Computed values

Crystal	Case	Functional	Remark	Result
a-InGaZnO4 obtained at a quenching rate of 270 K ps⁻¹	O atom (neighbours Zn at 1.92 Å (which has 4 O), Zn at 1.95 Å (4 O), In at 2.16 Å (5 O), In at 2.60 Å (5 O)), no defects, quench no. 4, restructured to lower energy, spectral broadening 1 eV, energy calibration based on the experimental peak position of ZnO	r²SCAN with half a core hole	such values missed their lab check; a learned potential made the glass	O K-edge absorption onset at a cross section of 0.25 Mb 531.28 eV; centroid energy of the O K-edge absorption spectrum between 528 and 548 eV 538.64 eV; location of the 1st of 3 maxima in the O K-edge absorption cross-section 533.5 eV; photon energy of O K-edge absorption peak 2 of 3 537.2 eV; photon energy at the 3rd of 3 O K-edge absorption maxima 545.1 eV
amorphous In-Ga-Zn oxide (In:Ga:Zn = 1:3:2)	O atom (neighbours Ga at 1.84 Å (which has 4 O), Ga at 1.93 Å (5 O), Zn at 2.04 Å (5 O)), defect-free, quenched sample 1, 1 eV broadening, energy scale calibrated to ZnO's measured peak	r²SCAN with a full core hole	such values missed their lab check; a learned potential made the glass	O K-edge absorption onset at a cross section of 0.25 Mb 531.98 eV; centroid energy of the O K-edge absorption spectrum between 528 and 548 eV 538.83 eV; location of the 1st of 5 maxima in the O K-edge absorption cross-section 533.7 eV; photon energy of O K-edge absorption peak 2 of 5 535.8 eV; photon energy at the 3rd of 5 O K-edge absorption maxima 537.7 eV; photon energy of the 4th of 5 absorption maxima at the oxygen K edge 539.5 eV
a-In–Ga–Zn–O with cation ratio In:Ga:Zn = 3:1:1	O atom (neighbours Ga at 1.88 Å (which has 4 O), In at 2.17 Å (6 O), In at 2.24 Å (6 O), In at 2.38 Å (5 O)), pristine, quenched model 1, 1 eV broadening, energies calibrated against the measured ZnO peak	r²SCAN with a full core hole	such values missed their lab check; a learned potential made the glass	O K-edge absorption onset at a cross section of 0.25 Mb 532.28 eV; centroid energy of the O K-edge absorption spectrum between 528 and 548 eV 538.20 eV; location of the 1st of 3 maxima in the O K-edge absorption cross-section 533.8 eV; photon energy of O K-edge absorption peak 2 of 3 536.6 eV; photon energy at the 3rd of 3 O K-edge absorption maxima 539.7 eV
a-In–Ga–Zn–O with cation ratio In:Ga:Zn = 3:1:2	O atom (neighbours Ga at 1.83 Å (which has 4 O), Zn at 2.08 Å (4 O), In at 2.18 Å (6 O), In at 2.35 Å (6 O)), no defects, quench no. 2, restructured to lower energy, spectral broadening 1 eV, energy calibration based on the experimental peak position of ZnO	LAK with a full core hole on r²SCAN geometries	such values missed their lab check; a learned potential made the glass	O K-edge absorption onset at a cross section of 0.25 Mb 532.22 eV; centroid energy of the O K-edge absorption spectrum between 528 and 548 eV 538.15 eV; location of the 1st of 2 maxima in the O K-edge absorption cross-section 534.6 eV; photon energy of O K-edge absorption peak 2 of 2 539.2 eV
a-In–Ga–Zn–O with cation ratio In:Ga:Zn = 1:2:1	O atom (neighbours Ga at 1.90 Å (which has 4 O), Zn at 1.90 Å (4 O), In at 2.10 Å (6 O), In at 2.47 Å (6 O)), pristine, quenched model 3, 1 eV broadening, energies calibrated against the measured ZnO peak	LAK with a full core hole on r²SCAN geometries	such values missed their lab check; a learned potential made the glass	O K-edge absorption onset at a cross section of 0.25 Mb 532.25 eV; centroid energy of the O K-edge absorption spectrum between 528 and 548 eV 538.72 eV; location of the 1st of 2 maxima in the O K-edge absorption cross-section 534.1 eV; photon energy of O K-edge absorption peak 2 of 2 539.6 eV
amorphous In-Ga oxide (In:Ga = 1:1)	O atom (neighbours Ga at 1.89 Å (which has 4 O), In at 2.05 Å (4 O), In at 2.10 Å (5 O); 2.53 Å from the defect) at an O vacancy (charge +2; the missing O was bonded to 3 In and 1 Ga; nearest metals In at 2.2 Å, Ga at 2.3 Å, In at 2.5 Å, In at 2.6 Å and Ga at 3.8 Å), 1 eV broadening, energy scale calibrated to ZnO's measured peak	r²SCAN with half a core hole	such values missed their lab check; a learned potential made the glass	O K-edge absorption onset at a cross section of 0.25 Mb 531.47 eV; centroid energy of the O K-edge absorption spectrum between 528 and 548 eV 538.66 eV; location of the 1st of 3 maxima in the O K-edge absorption cross-section 535.5 eV; photon energy of O K-edge absorption peak 2 of 3 537.7 eV; photon energy at the 3rd of 3 O K-edge absorption maxima 543.5 eV
a-In–Ga–Zn–O with cation ratio In:Ga:Zn = 10:1:1	O atom (neighbours Zn at 1.98 Å (which has 5 O), In at 2.19 Å (5 O), In at 2.24 Å (6 O), In at 2.37 Å (6 O); 2.38 Å from the defect) at an O vacancy (charge +2; the missing O was bonded to 2 In and 1 Zn; nearest metals In at 2.1 Å, Zn at 2.2 Å, In at 2.6 Å, In at 3.3 Å and In at 3.4 Å), spectral broadening 1 eV, measured ZnO peak used as the energy calibration standard	LAK with a full core hole on r²SCAN geometries	such values missed their lab check; a learned potential made the glass	O K-edge absorption onset at a cross section of 0.25 Mb 531.03 eV; centroid energy of the O K-edge absorption spectrum between 528 and 548 eV 537.91 eV; location of the 1st of 2 maxima in the O K-edge absorption cross-section 533.7 eV; photon energy of O K-edge absorption peak 2 of 2 537.0 eV
a-In–Ga–Zn–O with cation ratio In:Ga:Zn = 4:2:3	O atom (of a hydroxyl; neighbours In at 2.08 Å (which has 6 O), In at 2.18 Å (5 O), Zn at 2.27 Å (5 O); H at 1.010 Å; 1.01 Å from the defect) at interstitial H (charge +1; as a hydroxyl; nearest metals Zn at 2.5 Å, Zn at 2.5 Å, In at 2.5 Å, Ga at 2.8 Å and Ga at 2.8 Å), spectral broadening 1 eV, measured ZnO peak used as the energy calibration standard	r²SCAN with half a core hole	such values missed their lab check; a learned potential made the glass	O K-edge absorption onset at a cross section of 0.25 Mb 532.40 eV; centroid energy of the O K-edge absorption spectrum between 528 and 548 eV 540.18 eV; location of the 1st of 4 maxima in the O K-edge absorption cross-section 533.4 eV; photon energy of O K-edge absorption peak 2 of 4 537.7 eV; photon energy at the 3rd of 4 O K-edge absorption maxima 541.2 eV; photon energy of the 4th of 4 absorption maxima at the oxygen K edge 543.1 eV
a-In–Ga–Zn–O with cation ratio In:Ga:Zn = 1:1:2	mean spectrum of 8 random O atoms, pristine, quenched model 3, 1 eV broadening, energies calibrated against the measured ZnO peak	r²SCAN with a full core hole	such values missed their lab check; a learned potential made the glass	O K-edge absorption onset at a cross section of 0.25 Mb 532.08 eV; centroid energy of the O K-edge absorption spectrum between 528 and 548 eV 538.48 eV; energy of the absorption maximum in the single-peaked O K-edge spectrum 536.1 eV
non-crystalline In-Zn oxide of metal composition In:Zn = 1:3	O atom (neighbours Zn at 1.95 Å (which has 3 O), Zn at 1.98 Å (4 O), In at 2.09 Å (5 O), In at 2.13 Å (6 O); 2.78 Å from the defect) at an O vacancy (charge 0; the missing O was bonded to 2 In and 2 Zn; nearest metals Zn at 1.6 Å, In at 2.0 Å, Zn at 2.2 Å, In at 2.6 Å and Zn at 2.7 Å), spectral broadening 1 eV, measured ZnO peak used as the energy calibration standard	r²SCAN with half a core hole	such values missed their lab check; a learned potential made the glass; it may ionize in a larger cell	O K-edge absorption onset at a cross section of 0.25 Mb 531.39 eV; centroid energy of the O K-edge absorption spectrum between 528 and 548 eV 538.97 eV; location of the 1st of 2 maxima in the O K-edge absorption cross-section 535.5 eV; photon energy of O K-edge absorption peak 2 of 2 537.9 eV
amorphous In-Ga-Zn oxide (In:Ga:Zn = 4:1:1)	O atom (of those within 4 Å) whose 1s level changes most at an O vacancy (charge +2)	LAK with a full core hole on r²SCAN geometries	such values missed their lab check; a learned potential made the glass; some sites include a lasting rearrangement of the glass	3-site average of the K-shell photoabsorption threshold E_th of O in 3-fold In coordination (0.25 Mb crossing, 1 eV smearing, calibrated to the experimental ZnO peak position) 530.88 eV; E_centroid (O K-edge XAS, 528–548 eV, 1 eV broadening, calibrated to expt. ZnO peak, avg. of 16 sites) 538.33 eV; centre of gravity of the oxygen K-edge X-ray absorption from 528 to 548 eV, with 1 eV broadening and the energy scale set by the measured ZnO peak, smallest of 16 site values 537.93 eV; centre of gravity of the oxygen K-edge X-ray absorption from 528 to 548 eV, with 1 eV broadening and the energy scale set by the measured ZnO peak, largest of 16 site values 538.89 eV; 1σ scatter in the centre of gravity of the oxygen K-edge absorption among 16 sites 0.27 eV; E_centroid (O K-edge XAS, 528–548 eV, 1 eV broadening, calibrated to expt. ZnO peak, avg. of the 3 sites bonded to 2 In + 1 Ga) 538.32 eV
a-In–Ga–Zn–O with cation ratio In:Ga:Zn = 5:1:6	random O atom, defect-free	LAK with a full core hole on r²SCAN geometries	such values missed their lab check; a learned potential made the glass	O K-edge XAS onset energy averaged over 32 sites (at a cross section of 0.25 Mb, broadened by 1 eV, aligned to the experimental ZnO peak) 531.68 eV; lowest O K-edge XAS onset energy among 32 sites (at a cross section of 0.25 Mb, broadened by 1 eV, aligned to the experimental ZnO peak) 530.96 eV; 32-site maximum of the O K-shell photoabsorption threshold E_th (0.25 Mb crossing, 1 eV smearing, calibrated to the experimental ZnO peak position) 532.51 eV; 1σ width of the distribution of O K-edge absorption onset energies over 32 sites 0.38 eV; mean O K-edge onset energy of the 5 sites coordinated by 2 In and 2 Zn (at a cross section of 0.25 Mb, 1 eV broadening, aligned to the experimental ZnO peak) 531.38 eV; mean O K-edge onset energy of the 5 sites coordinated by 3 In and 1 Zn (at a cross section of 0.25 Mb, 1 eV broadening, aligned to the experimental ZnO peak) 531.60 eV
amorphous In-Ga-Zn oxide (In:Ga:Zn = 2:1:2)	O atom (neighbours Ga at 1.78 Å (which has 4 O), Ga at 1.85 Å (4 O), In at 2.16 Å (6 O); 2.92 Å from the defect) at an O vacancy (charge +2; the missing O was bonded to 1 In and 2 Ga; nearest metals Ga at 2.6 Å, In at 2.7 Å, Ga at 2.8 Å, Zn at 3.3 Å and Ga at 3.3 Å), 1 eV broadening, energy scale calibrated to ZnO's measured peak	LAK with a full core hole on r²SCAN geometries	such values missed their lab check; a learned potential made the glass	O K-edge absorption onset at a cross section of 0.25 Mb 532.24 eV; centroid energy of the O K-edge absorption spectrum between 528 and 548 eV 538.71 eV; location of the 1st of 2 maxima in the O K-edge absorption cross-section 534.9 eV; photon energy of O K-edge absorption peak 2 of 2 537.8 eV
a-In–Ga–Zn–O with cation ratio In:Ga:Zn = 1:3:6	O atom (neighbours Ga at 1.85 Å (which has 4 O), Zn at 1.93 Å (4 O), Zn at 1.99 Å (4 O), Zn at 2.13 Å (4 O)), pristine, quenched model 4, 1 eV broadening, energies calibrated against the measured ZnO peak	LAK with a full core hole on r²SCAN geometries	such values missed their lab check; a learned potential made the glass	O K-edge absorption onset at a cross section of 0.25 Mb 532.79 eV; centroid energy of the O K-edge absorption spectrum between 528 and 548 eV 538.50 eV; location of the 1st of 2 maxima in the O K-edge absorption cross-section 535.2 eV; photon energy of O K-edge absorption peak 2 of 2 537.3 eV
Ga2O3 with an amorphous structure	O atom (neighbours Ga at 1.88 Å (which has 5 O), Ga at 1.89 Å (5 O), Ga at 1.91 Å (5 O)), pristine, quenched model 4, 1 eV broadening, energies calibrated against the measured ZnO peak	LAK with a full core hole on r²SCAN geometries	such values missed their lab check; a learned potential made the glass	O K-edge absorption onset at a cross section of 0.25 Mb 533.17 eV; centroid energy of the O K-edge absorption spectrum between 528 and 548 eV 538.74 eV; location of the 1st of 3 maxima in the O K-edge absorption cross-section 534.7 eV; photon energy of O K-edge absorption peak 2 of 3 538.5 eV; photon energy at the 3rd of 3 O K-edge absorption maxima 544.6 eV
non-crystalline In-Ga oxide of metal composition In:Ga = 3:1	O atom (neighbours In at 2.13 Å (which has 6 O), In at 2.16 Å (6 O), In at 2.16 Å (6 O), In at 2.18 Å (6 O)), pristine, quenched model 1, 1 eV broadening, energies calibrated against the measured ZnO peak	r²SCAN with a full core hole	such values missed their lab check; a learned potential made the glass	O K-edge absorption onset at a cross section of 0.25 Mb 532.33 eV; centroid energy of the O K-edge absorption spectrum between 528 and 548 eV 538.23 eV; location of the 1st of 2 maxima in the O K-edge absorption cross-section 534.3 eV; photon energy of O K-edge absorption peak 2 of 2 538.5 eV